DFT results

Calculations on the gas-phase dissociative electron attachment e⁻ + GeMe2Et → GeMeEt + CH3⁻ with CCSD(T)//ωB97X-D3(BJ) (remark: not checked against measurements) yield a 0 K thermochemical threshold energy of 2.01 eV. Calculations on the gas-phase dissociative ionization e⁻ + MgCl(OMe) → Mg(OMe) + Cl⁺ + 2 e⁻ with r²SCAN-D4//ωB97X-D3(BJ) (remark: not checked against measurements) yield a 0 K thermochemical threshold energy of 17.75 eV. Calculations on the reaction RhCl2Br(g) + e⁻ → RhCl2⁺(g) + Br⁻(g) + e⁻ with B2GP-PLYP-D3(BJ)//ωB97X-D3(BJ) (remark: not checked against measurements; a ground state's spin is unsure) yield a 0 K thermochemical threshold energy of 8.56 eV. With B2GP-PLYP-D3(BJ)//ωB97X-D3(BJ), we obtain for the gas-phase dissociative ionization e⁻ + GeMeBr3 → GeBr3 + CH3⁺ + 2 e⁻ (remark: not checked against measurements) a 0 K thermochemical threshold energy of 12.92 eV.